Formula; Symmetry; Method; Bulk modulus K [GPa]
ordered Na0.125Li1.875O; #216; r2SCAN; 82